DFT results

## amorphous In-Zn oxide (In:Zn = 5:1), O atom (bonded to 3 In and 1 Zn; to 2 In and 1 Zn without the defect; 3.94 Å from the defect) at interstitial H (charge -1; as H on metal; nearest metals In at 1.9 Å, In at 2.0 Å, In at 2.9 Å, Zn at 3.1 Å and Zn at 3.4 Å)
HSE06 on r2SCAN geometries results
remark: such values missed their lab check; a learned potential made the glass; usually not the lowest form at this charge
¹⁷O QCC (C_Q): 0.95 MHz

## NiF$_2$(110), reaction Ni* + 2 F* + NH3(g) → Ni vacancy + NiF2(NH3)(g) at a top Ni atom (originally bonded to 5 F), in-plane supercell area: 1.20 nm2
r2SCAN+rVV10 results
remark: not checked against measurements
ΔE$_{rxn}$ per atom removed (overall reaction): 4.33 eV

## amorphous Si$_3$N$_4$ surface carrying 4.3 × 10¹⁴ NH$_2$/cm² and 4.3 × 10¹⁴ NH/cm², band of the antisymmetric N-H stretch of weakly hydrogen-bonded NH2 bonded to Hf and Si (one mode per cell) at the reacting site after the step N-H* + HfCl4 → N-HfCl3* + HCl, slab model with a cell area of 1.2 nm²
rev-vdW-DF2 results
remark: not checked against measurements; one small patch, and a learned potential made the glass; the product may have lower forms
IR intensity per cell with the field normal to the surface: 5.4 km/mol

## pristine Mo(110), gain peak (mostly the symmetric C-H stretch of CH3 bonded to C) in the infrared difference spectrum (after less before, reacting groups only, field normal to the surface, 20 cm-1 line width) of the step Pt(MeCp)Me3 → Pt(MeCp)Me2* + Me*, slab model with a cell area of 1.1 nm²
r2SCAN+rVV10 results
remark: not checked against measurements; other bonds also changed, which the equation doesn't show; the product may have lower forms
IR intensity gain per cell, expressed as a single line of equal peak height: 20 km/mol